First-principles data

oxygen at an interstitial site near the junction of orthorhombic-phase Hf0.5Zr0.5O2(100) and amorphous SiO2, 1.6 Å into the orthorhombic Hf0.5Zr0.5O2 from interface 2, bonded to 2 Hf + 1 O + 1 Zr at charge +2, bonded to 1 Hf + 2 Zr at charge -2 / HISS (remark: one site in one model; shallow levels aren't counted; includes a wider rearrangement of the stack; the defect moves or rebonds away from this site; its depth differs with its charge) / favored charge state at EF = EV of orthorhombic Hf0.5Zr0.5O2 2 e / thermodynamically stable charge state at EF = E_CBM of orthorhombic Hf0.5Zr0.5O2 -2 e